Calculated properties

* SrMn2As2 (space group P-3m1): r²SCAN (remark: not the ground state; doubtful: it relaxed to a cell whose proportions differ from the given one's by over 8%) calculated VBM–CBM gap 0.00 eV